First-principles data

bare tungsten(110), reaction SiH3(NSi2H6) → SiH2(NSi2H6)* + H* at a full inhibitor layer of (dimethylamino)trimethylsilane (bound by SiMe3(NMe2) → SiC5H14N* + ½ H2; 2.0 per nm²), 1.48 nm² of surface per supercell by r²SCAN+rVV10 (remark: the inhibitors move aside, over an unknown barrier) => Si–H distance between the reacting atoms in the transition state 1.90 Å, Si–W distance between the reacting atoms in the transition state 2.62 Å, H–W distance between the reacting atoms in the transition state 3.04 Å